Calculated properties

According to harmonic transition-state theory on optB88-vdW//rev-vdW-DF2, the reaction Ru(EtCp)2* → Ru(cyclo[C(CH2CH3)CCHCHCH])(EtCp)* + H* on Ru(10-15) precovered with 5.9 NH per nm² (slab cell with a surface area of 1.69 nm²) (remark: the same calculation in rev-vdW-DF2 missed its lab check on clean surfaces' barriers; the layer rearranges into a higher form than its reference, and a lower one may exist; the search may have missed a lower arrangement of the layer; the barrier may be too low, as DFT didn't follow the whole path; may be too fast, as any rise to the separated fragments isn't counted) has a log10 of the unblocked reaction probability per gas-surface encounter at 300 °C (no blocking by the layer) of 0.0.
At the harmonic transition-state theory on rev-vdW-DF2 level, the reaction Ir(CH2CHCH2)3* → Ir(CH2CHCH2)2(CH2CCH2)* + H* on Ir(111) precovered with 7.4 O per nm² (1.61 nm² cell) (remark: this method missed its lab check on clean surfaces' barriers; the barrier may be far too high, as the path may not begin at the reactant's lowest pose; any barrier to entering the layer is left out; may be too fast, as any rise to the separated fragments isn't counted) shows a log10 of the unblocked reaction probability per gas-surface encounter at 300 °C (no blocking by the layer) of -0.1.
At the harmonic transition-state theory on optB88-vdW//rev-vdW-DF2 level, the decomposition of *HCOOH to *HCO and *OH on CO-modified Mo(110) (CO coverage 7.1 nm⁻²) (slab cell with a surface area of 1.12 nm²) (remark: the same calculation in rev-vdW-DF2 missed its lab check on clean surfaces' barriers; any barrier to entering the layer is left out) shows a log10 of the unblocked reaction probability per gas-surface encounter at 300 °C (no blocking by the layer) of 0.0.
According to harmonic transition-state theory on optB88-vdW//rev-vdW-DF2, the reaction RhCp(CO)2* → RhCp(CO)* + CO* on Rh(211) precovered with 11.2 H per nm² (slab cell with a surface area of 1.78 nm²) (remark: the same calculation in rev-vdW-DF2 missed its lab check on clean surfaces' barriers; may be too fast, as any rise to the separated fragments isn't counted) has a log10 of the unblocked reaction probability per gas-surface encounter at 300 °C (no blocking by the layer) of 0.0.